Simulation summary

## Nb5B6 (Cmmm), r2SCAN structure, axes a < c < b
HSE06 + Boltzmann transport with a constant relaxation time results
remark: the same calculation in r2SCAN missed its lab check on Hall coefficients for a constant mean free path
ordinary weak-field Hall coefficient at 295 K (negative if electron-like) (field along a): -6.49 ×10⁻¹⁰ m³/C
ordinary weak-field Hall coefficient at 295 K (negative if electron-like) (field along b): -2.75 ×10⁻¹⁰ m³/C
ordinary weak-field Hall coefficient at 295 K (negative if electron-like) (field along c): -1.06 ×10⁻¹⁰ m³/C
ordinary weak-field Hall coefficient at 295 K (negative if electron-like) (averaged over directions): -3.44 ×10⁻¹⁰ m³/C

## HfAu3 (Pmmn), r2SCAN structure, axes a < c < b
LAK + Boltzmann transport with a constant relaxation time results
remark: the same calculation in r2SCAN missed its lab check on Hall coefficients for a constant mean free path; a component's sign depends on the scattering that is assumed; so anisotropic that a polycrystal's value can lie far from the mean
ordinary weak-field Hall coefficient at 295 K (negative if electron-like) (field along a): -3.78 ×10⁻¹⁰ m³/C
ordinary weak-field Hall coefficient at 295 K (negative if electron-like) (field along b): -1.46 ×10⁻¹⁰ m³/C
ordinary weak-field Hall coefficient at 295 K (negative if electron-like) (field along c): -1.09 ×10⁻¹⁰ m³/C
ordinary weak-field Hall coefficient at 295 K (negative if electron-like) (averaged over directions): -2.11 ×10⁻¹⁰ m³/C

## Lu₅Si₃ (P6₃/mcm, no. 193), r2SCAN-optimized geometry
r²SCAN + Boltzmann transport with a constant relaxation time results
remark: this method missed its lab check on Hall coefficients for a constant mean free path
ordinary weak-field Hall coefficient at 295 K (negative if electron-like) (field along a): -16.2 ×10⁻¹⁰ m³/C
ordinary weak-field Hall coefficient at 295 K (negative if electron-like) (field along c): -28.5 ×10⁻¹⁰ m³/C
ordinary weak-field Hall coefficient at 295 K (negative if electron-like) (averaged over directions): -20.3 ×10⁻¹⁰ m³/C

## LaPt₄In (F-43m, no. 216), r2SCAN-optimized geometry
r²SCAN with spin–orbit coupling + Boltzmann transport with a constant relaxation time results
remark: the same calculation in r2SCAN missed its lab check on Hall coefficients for a constant mean free path; the mean Hall coefficient's sign depends on the scattering that is assumed
ordinary weak-field Hall coefficient at 295 K (negative if electron-like): 5.07 ×10⁻¹⁰ m³/C

## LuZnSn₂ (P4/nmm, no. 129), r2SCAN-optimized geometry
r²SCAN + Boltzmann transport with a constant mean free path results
remark: this method missed its lab check
ordinary weak-field Hall coefficient at 295 K (negative if electron-like) (field along a): 3.03 ×10⁻¹⁰ m³/C
ordinary weak-field Hall coefficient at 295 K (negative if electron-like) (field along c): 2.10 ×10⁻¹⁰ m³/C
ordinary weak-field Hall coefficient at 295 K (negative if electron-like) (averaged over directions): 2.72 ×10⁻¹⁰ m³/C

## Au₂Ga (Cmc2₁, no. 36), relaxed using the r2SCAN functional, a the shortest axis and b the longest
LAK + Boltzmann transport with a constant mean free path results
remark: the same calculation in r2SCAN missed its lab check
ordinary weak-field Hall coefficient at 295 K (negative if electron-like) (field along a): -2.66 ×10⁻¹⁰ m³/C
ordinary weak-field Hall coefficient at 295 K (negative if electron-like) (field along b): 5.02 ×10⁻¹⁰ m³/C
ordinary weak-field Hall coefficient at 295 K (negative if electron-like) (field along c): 7.67 ×10⁻¹⁰ m³/C
ordinary weak-field Hall coefficient at 295 K (negative if electron-like) (averaged over directions): 3.34 ×10⁻¹⁰ m³/C

## SrNb₄O₆ (P4/mmm, no. 123), r2SCAN-optimized geometry
PBEsol + Boltzmann transport with a constant mean free path results
remark: the same calculation in r2SCAN missed its lab check; the mean Hall coefficient's sign depends on the scattering that is assumed; so anisotropic that a polycrystal's value can lie far from the mean; numerically unsure, as it hardly conducts in one direction
ordinary weak-field Hall coefficient at 295 K (negative if electron-like) (field along a): -0.174 ×10⁻¹⁰ m³/C
ordinary weak-field Hall coefficient at 295 K (negative if electron-like) (field along c): -2.49 ×10⁻¹⁰ m³/C
ordinary weak-field Hall coefficient at 295 K (negative if electron-like) (averaged over directions): -0.946 ×10⁻¹⁰ m³/C

## D022 NbPd3 (I4/mmm), r2SCAN structure
HSE06 + Boltzmann transport with a constant relaxation time results
remark: the same calculation in r2SCAN missed its lab check on Hall coefficients for a constant mean free path
ordinary weak-field Hall coefficient at 295 K (negative if electron-like) (field along a): 2.96 ×10⁻¹⁰ m³/C
ordinary weak-field Hall coefficient at 295 K (negative if electron-like) (field along c): 4.31 ×10⁻¹⁰ m³/C
ordinary weak-field Hall coefficient at 295 K (negative if electron-like) (averaged over directions): 3.41 ×10⁻¹⁰ m³/C

## YNiP (P6₃/mmc, no. 194), r2SCAN-optimized geometry
PBEsol + Boltzmann transport with a constant mean free path results
remark: the same calculation in r2SCAN missed its lab check
ordinary weak-field Hall coefficient at 295 K (negative if electron-like) (field along a): -2.95 ×10⁻¹⁰ m³/C
ordinary weak-field Hall coefficient at 295 K (negative if electron-like) (field along c): 6.39 ×10⁻¹⁰ m³/C
ordinary weak-field Hall coefficient at 295 K (negative if electron-like) (averaged over directions): 0.167 ×10⁻¹⁰ m³/C

## ZrNiSb (Pnma), r2SCAN structure, axes b < a < c
r²SCAN + Boltzmann transport with a constant relaxation time results
remark: this method missed its lab check on Hall coefficients for a constant mean free path
ordinary weak-field Hall coefficient at 295 K (negative if electron-like) (field along a): 6.79 ×10⁻¹⁰ m³/C
ordinary weak-field Hall coefficient at 295 K (negative if electron-like) (field along b): 2.93 ×10⁻¹⁰ m³/C
ordinary weak-field Hall coefficient at 295 K (negative if electron-like) (field along c): 4.17 ×10⁻¹⁰ m³/C
ordinary weak-field Hall coefficient at 295 K (negative if electron-like) (averaged over directions): 4.62 ×10⁻¹⁰ m³/C

## LaRu₂Al₂B (P4/mmm, no. 123), r2SCAN-optimized geometry
HSE06 + Boltzmann transport with a constant mean free path results
remark: the same calculation in r2SCAN missed its lab check
ordinary weak-field Hall coefficient at 295 K (negative if electron-like) (field along a): 8.28 ×10⁻¹⁰ m³/C
ordinary weak-field Hall coefficient at 295 K (negative if electron-like) (field along c): 0.647 ×10⁻¹⁰ m³/C
ordinary weak-field Hall coefficient at 295 K (negative if electron-like) (averaged over directions): 5.73 ×10⁻¹⁰ m³/C

## CdPd₃O₄ (Pm-3n, no. 223), r2SCAN-optimized geometry
LAK + Boltzmann transport with a constant mean free path results
remark: the same calculation in r2SCAN missed its lab check; it has a gap, or nearly one, in some functional, so may be no metal; the mean Hall coefficient's sign depends on the scattering that is assumed
ordinary weak-field Hall coefficient at 295 K (negative if electron-like): 16.2 ×10⁻¹⁰ m³/C

## La₂Pd₂In (P4/mbm, no. 127), r2SCAN-optimized geometry
r²SCAN + Boltzmann transport with a constant relaxation time results
remark: this method missed its lab check on Hall coefficients for a constant mean free path; the mean Hall coefficient's sign depends on the scattering that is assumed
ordinary weak-field Hall coefficient at 295 K (negative if electron-like) (field along a): -1.40 ×10⁻¹⁰ m³/C
ordinary weak-field Hall coefficient at 295 K (negative if electron-like) (field along c): -1.07 ×10⁻¹⁰ m³/C
ordinary weak-field Hall coefficient at 295 K (negative if electron-like) (averaged over directions): -1.29 ×10⁻¹⁰ m³/C

## Sr₃Hg₂ (P4/mbm, no. 127), r2SCAN-optimized geometry
PBEsol + Boltzmann transport with a constant mean free path results
remark: the same calculation in r2SCAN missed its lab check; a lower, magnetic state may exist; the mean Hall coefficient's sign depends on the scattering that is assumed
ordinary weak-field Hall coefficient at 295 K (negative if electron-like) (field along a): -3.71 ×10⁻¹⁰ m³/C
ordinary weak-field Hall coefficient at 295 K (negative if electron-like) (field along c): 5.12 ×10⁻¹⁰ m³/C
ordinary weak-field Hall coefficient at 295 K (negative if electron-like) (averaged over directions): -0.766 ×10⁻¹⁰ m³/C

## Ni₂In₃ (P-3m1, no. 164), r2SCAN-optimized geometry
PBEsol + Boltzmann transport with a constant mean free path results
remark: the same calculation in r2SCAN missed its lab check
ordinary weak-field Hall coefficient at 295 K (negative if electron-like) (field along a): 1.64 ×10⁻¹⁰ m³/C
ordinary weak-field Hall coefficient at 295 K (negative if electron-like) (field along c): 3.03 ×10⁻¹⁰ m³/C
ordinary weak-field Hall coefficient at 295 K (negative if electron-like) (averaged over directions): 2.10 ×10⁻¹⁰ m³/C

## delta-zirconium dihydride, r2SCAN-optimized geometry
HSE06 + Boltzmann transport with a constant mean free path results
remark: the same calculation in r2SCAN missed its lab check; the lattice has imaginary phonons at 295 K in one or more functionals
ordinary weak-field Hall coefficient at 295 K (negative if electron-like): -2.15 ×10⁻¹⁰ m³/C

## Ta₃B₂ (P4/mbm, no. 127), r2SCAN-optimized geometry
LAK + Boltzmann transport with a constant relaxation time results
remark: the same calculation in r2SCAN missed its lab check on Hall coefficients for a constant mean free path
ordinary weak-field Hall coefficient at 295 K (negative if electron-like) (field along a): 1.59 ×10⁻¹⁰ m³/C
ordinary weak-field Hall coefficient at 295 K (negative if electron-like) (field along c): 5.17 ×10⁻¹⁰ m³/C
ordinary weak-field Hall coefficient at 295 K (negative if electron-like) (averaged over directions): 2.78 ×10⁻¹⁰ m³/C

## BaAu5 (P6/mmm), r2SCAN structure
r²SCAN with spin–orbit coupling + Boltzmann transport with a constant mean free path results
remark: the same calculation in r2SCAN missed its lab check; a component's sign depends on the scattering that is assumed; so anisotropic that a polycrystal's value can lie far from the mean
ordinary weak-field Hall coefficient at 295 K (negative if electron-like) (field along a): -1.09 ×10⁻¹⁰ m³/C
ordinary weak-field Hall coefficient at 295 K (negative if electron-like) (field along c): -4.09 ×10⁻¹⁰ m³/C
ordinary weak-field Hall coefficient at 295 K (negative if electron-like) (averaged over directions): -2.09 ×10⁻¹⁰ m³/C

## BaPd₂Bi₂ (P2₁/m, no. 11), crystal structure from r2SCAN, cell edges b, a, c in order of increasing length
r²SCAN + Boltzmann transport with a constant mean free path results
remark: this method missed its lab check; without dispersion, so weakly bound layers or chains may lie too far apart; the bands' parts of the mean Hall coefficient nearly cancel, so unequal scattering could change even its sign; so anisotropic that a polycrystal's value can lie far from the mean
ordinary weak-field Hall coefficient at 295 K (negative if electron-like) (averaged over directions): 0.767 ×10⁻¹⁰ m³/C

## CaZn2Ge2 (I4/mmm), r2SCAN structure
HSE06 + Boltzmann transport with a constant relaxation time results
remark: the same calculation in r2SCAN missed its lab check on Hall coefficients for a constant mean free path; a component's sign depends on the scattering that is assumed
ordinary weak-field Hall coefficient at 295 K (negative if electron-like) (field along a): 5.84 ×10⁻¹⁰ m³/C
ordinary weak-field Hall coefficient at 295 K (negative if electron-like) (field along c): 2.23 ×10⁻¹⁰ m³/C
ordinary weak-field Hall coefficient at 295 K (negative if electron-like) (averaged over directions): 4.64 ×10⁻¹⁰ m³/C

## YIr4B4 (P42/n), r2SCAN structure
PBEsol + Boltzmann transport with a constant mean free path results
remark: the same calculation in r2SCAN missed its lab check; so anisotropic that a polycrystal's value can lie far from the mean
ordinary weak-field Hall coefficient at 295 K (negative if electron-like) (field along a): 4.11 ×10⁻¹⁰ m³/C
ordinary weak-field Hall coefficient at 295 K (negative if electron-like) (field along c): -4.06 ×10⁻¹⁰ m³/C
ordinary weak-field Hall coefficient at 295 K (negative if electron-like) (averaged over directions): 1.39 ×10⁻¹⁰ m³/C

## Ni₂HfSb (P6₃/mmc, no. 194), r2SCAN-optimized geometry
r²SCAN with spin–orbit coupling + Boltzmann transport with a constant relaxation time results
remark: the same calculation in r2SCAN missed its lab check on Hall coefficients for a constant mean free path; so anisotropic that a polycrystal's value can lie far from the mean
ordinary weak-field Hall coefficient at 295 K (negative if electron-like) (field along a): 4.31 ×10⁻¹⁰ m³/C
ordinary weak-field Hall coefficient at 295 K (negative if electron-like) (field along c): 8.28 ×10⁻¹⁰ m³/C
ordinary weak-field Hall coefficient at 295 K (negative if electron-like) (averaged over directions): 5.63 ×10⁻¹⁰ m³/C

## Pt2NiGe (Fmmm), r2SCAN structure, axes a < b < c
r²SCAN with spin–orbit coupling + Boltzmann transport with a constant relaxation time results
remark: the same calculation in r2SCAN missed its lab check on Hall coefficients for a constant mean free path; the mean Hall coefficient's sign depends on the scattering that is assumed
ordinary weak-field Hall coefficient at 295 K (negative if electron-like) (field along a): 23.8 ×10⁻¹⁰ m³/C
ordinary weak-field Hall coefficient at 295 K (negative if electron-like) (field along b): 1.63 ×10⁻¹⁰ m³/C
ordinary weak-field Hall coefficient at 295 K (negative if electron-like) (field along c): 10.0 ×10⁻¹⁰ m³/C
ordinary weak-field Hall coefficient at 295 K (negative if electron-like) (averaged over directions): 11.8 ×10⁻¹⁰ m³/C

## Ta₃AlC₂ (P6₃/mmc, no. 194), r2SCAN-optimized geometry
HSE06 + Boltzmann transport with a constant relaxation time results
remark: the same calculation in r2SCAN missed its lab check on Hall coefficients for a constant mean free path; this method found a gap on its coarse mesh, which may be false
ordinary weak-field Hall coefficient at 295 K (negative if electron-like) (field along a): 3.45 ×10⁻¹⁰ m³/C
ordinary weak-field Hall coefficient at 295 K (negative if electron-like) (field along c): -70.1 ×10⁻¹⁰ m³/C
ordinary weak-field Hall coefficient at 295 K (negative if electron-like) (averaged over directions): -21.1 ×10⁻¹⁰ m³/C

## LuNi₂Al₃ (P6/mmm, no. 191), r2SCAN-optimized geometry
PBEsol + Boltzmann transport with a constant mean free path results
remark: the same calculation in r2SCAN missed its lab check; the mean Hall coefficient's sign depends on the scattering that is assumed
ordinary weak-field Hall coefficient at 295 K (negative if electron-like) (field along a): 1.17 ×10⁻¹⁰ m³/C
ordinary weak-field Hall coefficient at 295 K (negative if electron-like) (field along c): -9.57 ×10⁻¹⁰ m³/C
ordinary weak-field Hall coefficient at 295 K (negative if electron-like) (averaged over directions): -2.41 ×10⁻¹⁰ m³/C

## CaNi₄B (P6/mmm, no. 191), r2SCAN-optimized geometry
PBEsol + Boltzmann transport with a constant relaxation time results
remark: the same calculation in r2SCAN missed its lab check on Hall coefficients for a constant mean free path
ordinary weak-field Hall coefficient at 295 K (negative if electron-like) (field along a): -3.23 ×10⁻¹⁰ m³/C
ordinary weak-field Hall coefficient at 295 K (negative if electron-like) (field along c): 1.03 ×10⁻¹⁰ m³/C
ordinary weak-field Hall coefficient at 295 K (negative if electron-like) (averaged over directions): -1.81 ×10⁻¹⁰ m³/C

## KAg2 (P63/mmc), r2SCAN structure
r²SCAN with spin–orbit coupling + Boltzmann transport with a constant relaxation time results
remark: the same calculation in r2SCAN missed its lab check on Hall coefficients for a constant mean free path
ordinary weak-field Hall coefficient at 295 K (negative if electron-like) (field along a): -1.31 ×10⁻¹⁰ m³/C
ordinary weak-field Hall coefficient at 295 K (negative if electron-like) (field along c): -2.70 ×10⁻¹⁰ m³/C
ordinary weak-field Hall coefficient at 295 K (negative if electron-like) (averaged over directions): -1.77 ×10⁻¹⁰ m³/C

## α-zirconium, r2SCAN-optimized geometry
r²SCAN + Boltzmann transport with a constant relaxation time results
remark: this method missed its lab check on Hall coefficients for a constant mean free path
ordinary weak-field Hall coefficient at 295 K (negative if electron-like) (field along a): -1.72 ×10⁻¹⁰ m³/C
ordinary weak-field Hall coefficient at 295 K (negative if electron-like) (field along c): 2.89 ×10⁻¹⁰ m³/C
ordinary weak-field Hall coefficient at 295 K (negative if electron-like) (averaged over directions): -0.181 ×10⁻¹⁰ m³/C

## La₂BiN (P4/nmm, no. 129), r2SCAN-optimized geometry
PBEsol + Boltzmann transport with a constant relaxation time results
remark: the same calculation in r2SCAN missed its lab check on Hall coefficients for a constant mean free path; without dispersion, so weakly bound layers or chains may lie too far apart; it has a gap, or nearly one, in some functional, so may be no metal
ordinary weak-field Hall coefficient at 295 K (negative if electron-like) (field along a): 62.0 ×10⁻¹⁰ m³/C
ordinary weak-field Hall coefficient at 295 K (negative if electron-like) (field along c): -290 ×10⁻¹⁰ m³/C
ordinary weak-field Hall coefficient at 295 K (negative if electron-like) (averaged over directions): -55.2 ×10⁻¹⁰ m³/C

## LiGe (I41/a), r2SCAN structure
r²SCAN with spin–orbit coupling + Boltzmann transport with a constant relaxation time results
remark: the same calculation in r2SCAN missed its lab check on Hall coefficients for a constant mean free path; its Fermi surface is small, so slight doping could change this greatly; a component's sign depends on the scattering that is assumed
ordinary weak-field Hall coefficient at 295 K (negative if electron-like) (field along a): -53.6 ×10⁻¹⁰ m³/C
ordinary weak-field Hall coefficient at 295 K (negative if electron-like) (field along c): 20.6 ×10⁻¹⁰ m³/C
ordinary weak-field Hall coefficient at 295 K (negative if electron-like) (averaged over directions): -28.9 ×10⁻¹⁰ m³/C

## TaPt₂ (Cmcm, no. 63), r2SCAN-relaxed structure, c < b < a
HSE06 + Boltzmann transport with a constant mean free path results
remark: the same calculation in r2SCAN missed its lab check
ordinary weak-field Hall coefficient at 295 K (negative if electron-like) (field along a): 2.46 ×10⁻¹⁰ m³/C
ordinary weak-field Hall coefficient at 295 K (negative if electron-like) (field along b): 0.253 ×10⁻¹⁰ m³/C
ordinary weak-field Hall coefficient at 295 K (negative if electron-like) (field along c): 1.56 ×10⁻¹⁰ m³/C
ordinary weak-field Hall coefficient at 295 K (negative if electron-like) (averaged over directions): 1.42 ×10⁻¹⁰ m³/C

## RuB2 (Pmmn), axes a < c < b
r²SCAN + Boltzmann transport with electron-phonon scattering results
remark: this method missed its lab check on Hall coefficients for a constant mean free path
ordinary weak-field Hall coefficient at 295 K (negative if electron-like) (field along a): 3.33 ×10⁻¹⁰ m³/C
ordinary weak-field Hall coefficient at 295 K (negative if electron-like) (field along b): 4.97 ×10⁻¹⁰ m³/C
ordinary weak-field Hall coefficient at 295 K (negative if electron-like) (field along c): 9.65 ×10⁻¹⁰ m³/C
ordinary weak-field Hall coefficient at 295 K (negative if electron-like) (averaged over directions): 5.98 ×10⁻¹⁰ m³/C
phonon-limited Hall mobility at 295 K (from the means over directions): 21 cm²/(V s)